CaTiN₂ (I4₁/amd) was studied in optB86b-vdW, where its calculated E_g equals 0.00 eV.
Within HISS, Pd₃S (Cmcm) (ε_[100] = -3%, uniaxial) is found to have a calculated E_g of 0.00 eV.
Within HSE06, NaHoS₂ (R-3m) (remark: not the ground state) is found to have a calculated E_g of 3.21 eV.
Within HSE06, Zr2AlO (P63/mmc) (on the lattice of Ti2AlO) is found to have a calculated E_g of 0.00 eV.